Calculated properties

| Crystal | Case | Method | Remark | Bader partial charge on the yttrium atom [e] | Combined Bader charge of the ligands [e] | Δz of the Y atom (positive outward) [Å] | Shortest Y–surface bond length [Å] | Nb(Y–surface), remaining |
|---|---|---|---|---|---|---|---|---|
| YF3(010) | top Y atom (originally bonded to 8 F) carrying 3 HCOO (the surface has 3 F fewer), 1.66 nm² cell | r2SCAN+rVV10 | a state may be metastable | 2.41 | -2.33 | 0.04 | 2.27 | 6 |